transition-state theory with Eckart tunneling on ωB97M-V//ωB97X-D3(BJ) gives the gas-phase ligand exchange Cu(iPr-amd) + BH3 → CuH + BH2N(C(CH3)(NCH(CH3)2))(CH(CH3)2) (iPr-amd: N,N'-diisopropylacetamidinate) (remark: not checked against measurements; in ωB97M-V at 300 °C it's limited by collisions, so only an upper bound; overstated, as the saddle lies below the reactants; the pair may be trapped as a complex) a base-10 logarithm of the limiting high-pressure rate constant k_∞ in cm³ molecule⁻¹ s⁻¹ at 100 °C of -9.2, a base-10 logarithm of the limiting high-pressure rate constant k_∞ in cm³ molecule⁻¹ s⁻¹ at 200 °C of -9.2, a base-10 logarithm of the limiting high-pressure rate constant k_∞ in cm³ molecule⁻¹ s⁻¹ at 300 °C of -9.1 and a base-10 logarithm of the limiting high-pressure rate constant k_∞ in cm³ molecule⁻¹ s⁻¹ at 400 °C of -9.1.

ωB97M-V//ωB97X-D3(BJ) gives SnO⁺ → O⁺ + Sn (gas phase) (remark: not checked against measurements; unsure, as CCSD(T) disagrees; an atom's spin-orbit lowering may be too small) a ΔE_diss(0 K) of 9.59 eV.

ωB97M-V/SMD//B3LYP-D4 with no outer waters gives the aqueous conversion of [Ga(C4H5NO2)(OH)(H2O)4]²⁺ (octahedral, singlet, ligand bound by 1 carbonyl O, protonated at amide N) to [Ga(C4H4NO2)(H2O)5]²⁺ (octahedral, singlet, ligand bound by 1 amide N) (balanced by liquid water; ligand, in any protonation state: succinimidate) (remark: not checked against measurements) a ΔG° at 25 °C of -7.9 kJ mol⁻¹.

transition-state theory on ωB97M-V//r2SCAN+rVV10 predicts that bis(cyclopentadienyl)ruthenium adsorbed on a full inhibitor layer of (dimethylamino)trimethylsilane (bound by SiMe3(NMe2) + H* → SiC3H9* + C2H7N; 0.7 per nm²) on methylated a-SiO2 (SiOCH model) with 2.8 Si-CH3 and 1.4 OH per nm² (1.45 nm² cell, gas at 10 Pa) (remark: not checked against measurements; one patch of a glass that a learned potential made; the slab may have a lower form; with estimated vibrations) has a log10(θ) at adsorption-desorption equilibrium for the intact molecule, 250 °C, reactions ignored of -6.6.

r2SCAN predicts that a Zn atom (neighbours O at 2.04, 2.06, 2.14 and 2.25 Å; H at 1.80 Å; nearest metal Zn at 2.74 Å; 1.8 Å from the defect) at an O vacancy holding one H (charge +1; as H on metal; the missing O was bonded to 1 In and 3 Zn; nearest metals Zn at 1.9 Å, Zn at 2.0 Å, In at 2.0 Å, Zn at 2.8 Å and Zn at 3.3 Å) in InGaZnO4 in the amorphous phase (remark: such values missed their lab check; a learned potential made the glass; includes a lasting rearrangement of the glass; the sign means little, as η is near 1) has a ⁶⁷Zn quadrupole coupling C_Q (eQV_zz/h) of 18.0 MHz and a η (EFG) of 0.88.

ωB97M-V/SMD//B3LYP-D4 gives the third transition state in the aqueous cleavage of the Si-N bond of Si(OH)3-N(SiH3)2 (a cluster model of silicon nitride) by HO2⁻ (keeping its O-O bond) (3 further explicit waters, etchant at 1 mol/L, associative path; at this point: Si-N breaks) a bond order (Wiberg) of the Si–N linkage to the departing fragment of 0.23, an IAO charge on the central Si atom of 1.85 e and a net atomic charge of the leaving N from IAO population analysis of -1.12 e.

HSE06 predicts that near-interfacial oxygen vacancy in the Al2O3/Al0.25Ga0.75N(0001) system (1.1 Å into the amorphous Al2O3 from interface 2, the N face, (000-1), of Al0.25Ga0.75N against Al2O3, at a site bonded to 3 Al) (remark: one site in one model; the defect moves or rebonds away from this site; this method missed its lab check) has an A_iso(69Ga) of the atom with the highest spin population, q = -1 of 2519.3 MHz.

r2SCAN ΔSCF on r2SCAN+rVV10 geometries gives a surface Al atom (bonded to 5 O, and to O of the adsorbate; 2.1 Å below the adsorbate-free surface's top heavy atom) beside intact adsorbed CoCp(CO)2 on amorphous Al2O3 surface with OH at an areal density of 7.2 nm⁻² (coverage 0.90 per nm²) (remark: its lab check passed, but had no case like this; one small patch, and a learned potential made the glass; the surface is metastable, as it has a lower form) a ΔE_B(Al 2p3/2) relative to the substrate line of 0.81 eV, an initial-state term of ΔE_B(Al 2p3/2) relative to the substrate line of 0.72 eV and a final-state (screening) contribution to the Al 2p3/2 binding energy shift from the substrate line of 0.09 eV.

transition-state theory on PBE0-D3(BJ) predicts that the gas-phase reaction Ag(OEt) → AgH + MeCHO (remark: not checked against measurements) has a log10 k_uni (s⁻¹) in the high-pressure limit at 200 °C of 1.2, a log10 k_uni (s⁻¹) in the high-pressure limit at 300 °C of 3.4 and a log10 k_uni (s⁻¹) in the high-pressure limit at 400 °C of 4.9.

transition-state theory on r2SCAN+rVV10 (no better than guessing on published processes) gives the initial uptake of tricarbonyl(trimethylenemethane)ruthenium with no inhibitor on Si0.5Ge0.5(100)-(2×1), with one H on each dimer atom versus amorphous SiO2 with 4.1 OH per nm² (precursor at 10 Pa) (remark: this method missed its lab check on sticking probabilities; first steps on ideal surfaces, not a film's selectivity; one patch of a glass that a learned potential made; the reference surface relaxed to a lower form; the slab has a lower form; this approach missed its lab check on selectivity; uptake on H-terminated SiGe is rough) a log10 of the uptake rate on H-terminated SiGe over that on SiO2 (150 °C) of -10.0.

ωB97M-V//ωB97X-D3(BJ) predicts that cleavage of free ReF3⁺ into ReF2 and F with the charge retained on the F fragment (remark: not checked against measurements; unsure, as CCSD(T) disagrees) has a ΔE_diss(0 K) of 13.23 eV.

RPBE//rev-vdW-DF2 gives CH2CCHCH* dissociation to CHCHCCH* + H* at the (10-15) surface of ruthenium (remark: not checked against measurements) a Δ_rE for separately adsorbed species of -0.20 eV.

r2SCAN gives polar orthorhombic (Pca21) Hf0.5Zr0.5O2 with Ge on 6.25% of the cation sites (clamped to the polar phase's (001) plane at +2% biaxial strain, in its own lowest orientation, one quasi-random Hf15Zr15Ge2O64 cell) (remark: not checked against measurements) a shortest pseudocubic lattice parameter of 4.984 Å, a b_pc (a_pc ≤ b_pc ≤ c_pc) of 5.129 Å and a longest cell edge in the pseudocubic setting of 5.408 Å.

PBEsol ΔSCF on r2SCAN+rVV10 geometries gives an O atom (in C5HF6O2, which has no bond to the surface; bonded to C; accepting an H bond from N; one of 2 alike) of reacted hexafluoroacetylacetone (enol) (split into C5HF6O2 (with no bond to the surface) and H (on N)) on β-Si3N4(0001) surface with 6.0 NH2 and 6.0 NH groups per nm² (coverage 0.67 per nm²) (remark: not checked against measurements; other products may be lower) a core-level O 1s binding-energy shift (relative to O bonded to C in gaseous Hhfac) of -3.76 eV.

PBE0-D3(BJ) predicts that gaseous TiCp2Br2 has a r_min(Ti–C), centre to ligand of 2.346 Å, an upper end of the range of central Ti to ligand C distances of 2.398 Å, a d_Ti-Br (central atom-ligand bond) of 2.494 Å, an intrinsic atomic orbital charge on the central Ti of 1.14 e and a net atomic charge of the central titanium atom by Bader partitioning of 1.82 e.

scalar-relativistic MP2 gives an isolated pair of neutral Ge and Tc atoms (lowest electronic state found, head-on collision, by centre-of-mass energy) (remark: not checked against measurements) a distance of closest approach r_0 at E = 1 eV of 1.756 Å, a distance of closest approach r_0 at E = 3 eV of 1.687 Å, a distance of closest approach r_0 at E = 10 eV of 1.546 Å, a distance of closest approach r_0 at E = 30 eV of 1.345 Å, a distance of closest approach r_0 at E = 100 eV of 1.089 Å and a distance of closest approach r_0 at E = 300 eV of 0.848 Å.